Compound; Symmetry; Case; Method; Remark; Result
ScCu4In; F-43m; +0.8% [001] uniaxial strain; r2SCAN; -; "electronic density of states near the Fermi level (within about 0.2 eV) 0.098 states/eV per atom; elastic strain energy 0.417 meV per atom; uniaxial stress (tension positive) 1.168 GPa"
D0a NbNi3; -; +1.6% equibiaxial strain in (010), other strain components zero; r2SCAN; -; "electronic density of states near the Fermi level (within about 0.2 eV) 0.638 states/eV per atom; elastic strain energy 9.904 meV per atom; ⟨σ∥⟩ (tension positive) 7.890 GPa"
LaCuGa2; R-3m; -; r2SCAN; -; "electronic density of states near the Fermi level (within about 0.2 eV) 0.466 states/eV per atom; average Fermi velocity 5.440 10⁵ m/s; direction-averaged ωp 4.534 eV; free-carrier plasma energy in the ab plane 4.925 eV; ħω_p,c 3.627 eV; (ρλ)_avg over directions 15.08 10⁻¹⁶ Ω m²"
Ru3Al2Si; P4/mmm; cell parameters taken from Co3Al2Si; HSE12; -; electronic density of states near the Fermi level (within about 0.2 eV) 0.259 states/eV per atom
Sr2Cr2OSe2F2; I4/mmm; P = 12 GPa; r2SCAN; -; "electronic density of states near the Fermi level (within about 0.2 eV) 0.216 states/eV per atom; spin polarization P close to the Fermi level 84.15 %; maximum site-projected spin moment 3.236 μB"
La2ZrInO; P4/mmm; -; AM05; -; electronic density of states near the Fermi level (within about 0.2 eV) 0.946 states/eV per atom
Sc4Au3In; R-3m; -1% equibiaxial strain in (10-10); PBEsol; -; "electronic density of states near the Fermi level (within about 0.2 eV) 0.814 states/eV per atom; elastic strain energy 1.961 meV per atom; ⟨σ∥⟩ (tension positive) -1.614 GPa"
SrCaPt3Zn; R3m; -; WC; -; electronic density of states near the Fermi level (within about 0.2 eV) 0.289 states/eV per atom
Ti3Ge; Pm-3n; cell parameters taken from Ti3Sn; mBEEF; -; "electronic density of states near the Fermi level (within about 0.2 eV) 0.611 states/eV per atom; spin polarization P close to the Fermi level -6.85 %; maximum site-projected spin moment 0.960 μB"
Ba2TiTaO6; P4/mmm; -; r2SCAN+D3(BJ); -; electronic density of states near the Fermi level (within about 0.2 eV) 0.232 states/eV per atom
PdTa2S4Se2; C2/m; -; HSE06+D3(BJ); -; electronic density of states near the Fermi level (within about 0.2 eV) 0.118 states/eV per atom
Pd7Cu; Fm-3m; -; HSE06; doubtful; electronic density of states near the Fermi level (within about 0.2 eV) 1.265 states/eV per atom
WMoSiGe3; Cm; -; PBEsol; -; "electronic density of states near the Fermi level (within about 0.2 eV) 0.202 states/eV per atom; Hill shear modulus 157.8 GPa; Hill-averaged Young's modulus 372.8 GPa; direction-averaged ωp 2.651 eV; (ρλ)_avg over directions 38.58 10⁻¹⁶ Ω m²; isotropic Poisson ratio (VRH) 0.181"
platinum digermanide; Fm-3m; -; LDA; -; "electronic density of states near the Fermi level (within about 0.2 eV) 0.436 states/eV per atom; average Fermi velocity 7.159 10⁵ m/s"
BaPt2As; I-42d; -2% [110] uniaxial strain; LDA; doubtful; electronic density of states near the Fermi level (within about 0.2 eV) 0.274 states/eV per atom
Ge2SSeTe2; P3m1; -; rVV10+SOC; -; electronic density of states near the Fermi level (within about 0.2 eV) 0.699 states/eV per atom
YCu2In; Fm-3m; cell parameters taken from HfCu2In; rSCAN; -; "electronic density of states near the Fermi level (within about 0.2 eV) 0.285 states/eV per atom; average Fermi velocity 7.307 10⁵ m/s"
Au4AgSn3; Pmm2; -2% [001] uniaxial strain; PBEsol; -; electronic density of states near the Fermi level (within about 0.2 eV) 0.380 states/eV per atom
LaNi3Rh2; Cmmm; -; LDA (VWN); -; electronic density of states near the Fermi level (within about 0.2 eV) 1.086 states/eV per atom
Ba2Rh2Zn; Immm; -; r2SCAN; -; "electronic density of states near the Fermi level (within about 0.2 eV) 0.370 states/eV per atom; direction-averaged ωp 3.509 eV; (ρλ)_avg over directions 23.27 10⁻¹⁶ Ω m²"
Ta2Se3; P21/m; -1% equibiaxial strain in (010); r2SCAN; -; "electronic density of states near the Fermi level (within about 0.2 eV) 0.392 states/eV per atom; elastic strain energy 1.904 meV per atom; ⟨σ∥⟩ (tension positive) -1.525 GPa"
Cr3Si-type Nb3Rh; -; +1% equibiaxial strain in (111); PBEsol; -; "electronic density of states near the Fermi level (within about 0.2 eV) 0.792 states/eV per atom; elastic strain energy 2.958 meV per atom; ⟨σ∥⟩ (tension positive) 2.809 GPa"
NbGa; Cmcm; -1.5% equibiaxial strain in (010), other strain components zero; r2SCAN; doubtful: the average over energy may be far from the value at the Fermi level itself, and can even change the other way; electronic density of states near the Fermi level (within about 0.2 eV) 0.238 states/eV per atom
MnRh2Al3; P4/mmm; +1.5% biaxial strain in the (001) plane, other dimensions held; r2SCAN; -; "electronic density of states near the Fermi level (within about 0.2 eV) 0.290 states/eV per atom; spin polarization P close to the Fermi level 5.55 %; maximum site-projected spin moment 3.178 μB; elastic strain energy 6.468 meV per atom; ⟨σ∥⟩ (tension positive) 4.938 GPa"
Zr2Nb2CB3; Cmmm; -; vdW-DF3-opt2; -; electronic density of states near the Fermi level (within about 0.2 eV) 0.259 states/eV per atom
Ca2Cu2AsSb; P-6m2; -1.2% equibiaxial strain in (10-10); r2SCAN+SOC; -; "electronic density of states near the Fermi level (within about 0.2 eV) 0.143 states/eV per atom; elastic strain energy 2.482 meV per atom; ⟨σ∥⟩ (tension positive) -1.556 GPa"
Mg2PtZn; P4/mmm; -; HSE06; -; "electronic density of states near the Fermi level (within about 0.2 eV) 0.267 states/eV per atom; Hill shear modulus 34.17 GPa; Hill-averaged Young's modulus 90.98 GPa; isotropic Poisson ratio (VRH) 0.331; polycrystalline P-wave velocity 4.155 km s⁻¹; transverse wave speed cT in a polycrystalline solid 2.087 km s⁻¹"
V6B3C; Amm2; -; MS-B86bl; -; electronic density of states near the Fermi level (within about 0.2 eV) 0.306 states/eV per atom
ScCo2Zr; Fm-3m; -; r2SCAN+SOC; -; "electronic density of states near the Fermi level (within about 0.2 eV) 0.394 states/eV per atom; maximum site-projected spin moment 1.189 μB; largest orbital moment magnitude on any atom 0.039 μB"
SrSbAs; P3m1; cell parameters taken from BaSbAs; TASK; -; electronic density of states near the Fermi level (within about 0.2 eV) 0.217 states/eV per atom
CaLa2Al2; Cmmm; -; HISS; -; electronic density of states near the Fermi level (within about 0.2 eV) 1.017 states/eV per atom
Y3Pt2CuAl3; P-62m; -; HISS; -; electronic density of states near the Fermi level (within about 0.2 eV) 0.450 states/eV per atom